First-principles data

When the (11-20) facet of Ga4AlP5 (R3m) (5.8 Å slab) is calculated with PET-MAD-S 1.6+D3(BJ) (machine-learned potential), the surface energy σ is 1.12 J m-2.
We ran LDA on the (010) surface of ZrTiSi2 (Pmc21) (15.4 Å film) (remark: doubtful: it includes the strain energy of another functional's geometry) and found that its surface energy σ is 2.75 J m-2.
We ran LAK on the (010) facet of Al2GeSiO7 (Cm) (11.8 Å slab) (remark: doubtful: it includes the strain energy of another functional's geometry) and found that its surface energy σ is 1.93 J m-2.
When the (100) facet of Fe2CoNi (I-4m2) (5.2 Å slab) is calculated with MACE-MPA-0 (machine-learned potential), the surface energy σ is 2.30 J m-2.